Calculated properties

At the SevenNet-0 (machine-learned potential) level, Pb2TiSnO6 [I4/m] (+0.5% biaxial strain in the (110) plane) shows a ΔE vs. the undeformed cell of 0.594 meV per atom and a ⟨σ_∥⟩ (tension positive) of 1.433 GPa.

At the PBE level, La2O2Te [I4/mmm] (-1% biaxial strain in the (001) plane) shows a ΔE vs. the undeformed cell of 2.368 meV per atom and a ⟨σ_∥⟩ (tension positive) of -1.607 GPa.

At the EAM (force field) level, antifluorite Mg2Pb (-1% [110] uniaxial strain) shows a ΔE vs. the undeformed cell of -0.091 meV per atom and a uniaxial stress σ (positive in tension) of 0.102 GPa.

At the PBEsol level, CdTi2SnO6 [R3] (+1.8% shear strain between [0001] and [11-20]) shows a ΔE vs. the undeformed cell of 0.405 meV per atom and a τ_shear of 0.577 GPa.

According to PBEsol, RbSO2F [P21/m] ((001) in-plane biaxial strain of +1%) has a ΔE vs. the undeformed cell of 0.153 meV per atom and a ⟨σ_∥⟩ (tension positive) of 0.422 GPa.

According to Stillinger-Weber (force field), zinc blende ZnS [F-43m] (+2% uniaxial deformation along [111], cell otherwise fixed) has a ΔE vs. the undeformed cell of 2.480 meV per atom and a uniaxial stress σ (positive in tension) of 1.986 GPa.

According to MACE-MPA-0 (machine-learned potential), GdGa2AlO6 [R3] (+1.5% uniaxial deformation along [0001], cell otherwise fixed) has a ΔE vs. the undeformed cell of 1.731 meV per atom and a uniaxial stress σ (positive in tension) of 3.446 GPa.

According to PBEsol, In3Ga2N5 [Cm] (+0.75% [010] uniaxial strain) has a ΔE vs. the undeformed cell of 0.431 meV per atom and a uniaxial stress σ (positive in tension) of 1.398 GPa.

At the PET-OMAD-S (machine-learned potential) level, Si8C7Ge [Pm] (+1.2% [001] uniaxial strain) shows a ΔE vs. the undeformed cell of 2.029 meV per atom and a uniaxial stress σ (positive in tension) of 4.623 GPa.

At the PET-MAD-S 1.6 (machine-learned potential) level, CaCuO2 [P4/mmm] ((100) in-plane biaxial strain of -4.5%, no out-of-plane cell relaxation) shows a ΔE vs. the undeformed cell of 50.69 meV per atom and a ⟨σ_∥⟩ (tension positive) of -17.77 GPa.

At the Tersoff (force field) level, cubic GaAs ((001) in-plane biaxial strain of +0.75%) shows a ΔE vs. the undeformed cell of 1.047 meV per atom and a ⟨σ_∥⟩ (tension positive) of 0.979 GPa.

At the LDA level, L12 Ag3In (+3% [001] uniaxial strain) (remark: doubtful: the k-mesh, or the interpolation on it, may be too coarse) shows a ΔE vs. the undeformed cell of -0.817 meV per atom and a uniaxial stress σ (positive in tension) of 0.402 GPa.